Simulation summary

Within HISS, a (001)-oriented Ca2Ni surface (space group Cmcm, no. 63) (film thickness 6.0 Å) is found to have a calculated band gap Eg of 0.00 eV.